DFT results

Q: What does DFT-PBEsol give for Ta₅VSi₂ (tantalum vanadium silicide) in P4̄m2 (remark: doubtful: the cell and its end members may not have kept one structure)?
A: The energy of mixing from V3Si and Ta3Si in the Pm-3n structure is 27.92 meV/atom.